r²SCAN molecular dynamics predicts that the C recoil in SiC (space group F-43m) (PKA bonded to 4 Si, 184-atom supercell, T = 0 K, recoil about 3° off [111] and 68° from the direction to a bonded neighbor, impact parameter 1.6 Å with the Si atom 3.2 Å ahead, single trajectory at a PKA energy of 20.6 eV) has an excess potential energy over the defect-free crystal at t = 2.47 fs of 1.63 eV, an excess potential energy over the defect-free crystal at t = 3.72 fs of 3.00 eV, an excess potential energy over the defect-free crystal at t = 5 fs of 4.49 eV, an excess potential energy over the defect-free crystal at t = 7.71 fs of 7.94 eV, an excess potential energy over the defect-free crystal at t = 10.72 fs of 11.98 eV and an excess potential energy over the defect-free crystal at t = 16.45 fs of 15.22 eV.
PBEsol on r²SCAN geometries gives the O recoil in Al2O3 (corundum phase, site bonded to 4 aluminum atoms, 190-atom box at 0 K, one simulation with 24.8 eV transferred to the atom, knock-on in the [-0.77 -0.23 1 0.05] direction, 53° from head-on with a bonded neighbor, initial line of flight missing the oxygen atom 2.5 Å ahead by 0.6 Å) (remark: not checked against measurements) a highest potential energy of any trajectory frame, referenced to the ideal crystal of 19.02 eV.